formula	space group	case	theory	remark	result
4H-silicon carbide	P63mc, #186	Tc_Si, at the k site of Si, total magnetic moment 2 μ_B for q = +1 and 1 μ_B for q = 0	r2SCAN + one-dimensional multiphonon theory with HSE06 coupling	other routes probably dominate; depends on where the coupling is taken; such values missed their lab check badly, and real capture can be far faster	direct MPE electron capture cross section at room temperature (initial charge +1) 3.2e-19 cm²
amorphous GaZnO_x (Ga/Zn = 5/1)	-	O atom (bonded to 1 Ga and 2 Zn at 1.88 to 1.93 Å), quenched structure 1, no defects	LAK on r2SCAN geometries	such values missed their lab check; a learned potential made the glass	oxygen-17 quadrupolar coupling C_Q 5.02 MHz
zinc-blende boron arsenide	-	C_i, atoms exchanged with reservoirs of the pure elements	rev-vdW-DF2 with HSE06 band edges	a lower state may be missing; not checked against measurements	formation energy with the Fermi level at midgap 5.48 eV; thermodynamically stable charge state at EF = E_VBM + Eg/2 0.00 e
appearance of O⁺ from gaseous PtOF under electron impact (co-products: PtF + 2 e⁻)	-	-	r2SCAN-D4//ωB97X-D3(BJ)	not checked against measurements; a ground state's spin is unsure	0 K thermochemical threshold energy 18.61 eV
AbC AcB-stacked antiparallel heterobilayer of HfSe2 on ZrSe2	-	stacking listed bottom to top, anions in uppercase, layers strained to a common in-plane lattice constant	optB86b-vdW	not checked against measurements; sensitive to the choice of valence shells	vdW gap d_vdW (atomic plane to atomic plane) 3.087 angstrom
regular O site near the interface between amorphous InGaZn4O7 and amorphous HfO2 on top of it	-	5.4 Å into the amorphous HfO2 from interface 1, total charge +1, reaction: O-H → H on another O, sought towards the channel's middle	HISS	one path at one site in one model; the start is hardly a minimum; not checked against measurements	Ea (forward) 0.05 eV; energy of the final state relative to the initial state -0.78 eV
pristine surface of amorphous InGaZnO4	-	Cl atom (bonded to Si; Cl-Si 2.19 Å) of intact adsorbed Si2Cl6, surface concentration Γ = 0.86 nm⁻²	r2SCAN+rVV10	one small patch, and a learned potential made the glass; at best metastable, as a reacted form is lower	vertical distance above the highest heavy atom of the adsorbate-free surface 1.4 angstrom
gas-phase dissociative ionization e⁻ + (SiMeCl2)2 → CH3SiCl2SiCl2⁺ + CH3 + 2 e⁻	-	parent molecule: 1,1,2,2-tetrachloro-1,2-dimethyldisilane	PBE0-D3(BJ)//ωB97X-D3(BJ)	not checked against measurements	0 K thermochemical threshold energy 11.02 eV
m-hafnium oxide	-	(Li_i + N_O) complex, global-minimum configuration found for each charge state	r²SCAN	the pair may not be bound; not checked against measurements	trace of the relaxation volume tensor for q = +2, EF at the VBM 5.9 Å^3; relaxation volume at charge +2, Fermi level at the bottom of the conduction band 7.6 Å^3; rate of change of the formation energy with equibiaxial tensile strain in (001), charge +2, Fermi level at the top of the valence band -67 meV/%; rate of change of formation energy with axial tensile strain, stress applied along [100] only, charge +2, electron chemical potential at the valence band maximum 8 meV/%
amorphous InGaO_x (In/Ga = 1/2)	-	In atom (bonded to 6 O; 2.95 Å from the defect) at interstitial H (charge +1; as a hydroxyl; nearest metals Ga at 2.4 Å, Ga at 2.5 Å, In at 2.6 Å, In at 2.9 Å and In at 3.1 Å)	HSE06 on r2SCAN geometries	such values missed their lab check, which had only other elements; a learned potential made the glass	¹¹⁵In quadrupole coupling C_Q (eQV_zz/h) -141 MHz
decomposition of adsorbed Rh(CH3NC(CH3)NCH2)(CO)2 to adsorbed Rh(CO)2 and CH3NC(CH3)NCH2 species on the Al/Rh-terminated (110) surface of RhAl	-	-	harmonic transition-state theory on RPBE//rev-vdW-DF2	-	log10 k_fwd (s⁻¹) at 200 °C 9.3; log10 k_fwd (s⁻¹) at 300 °C 9.9; log10 k_fwd (s⁻¹) at 400 °C 10.3; base-10 logarithm of the per-site reverse rate constant in s⁻¹ at 300 °C and unit coverages 3.3
wurtzite-type ZnO	-	+3% biaxial strain in the (0001) plane of the film	r2SCAN+rVV10	-	Bader charge of Zn (average) 1.29 e; Bader charge of O (average) -1.29 e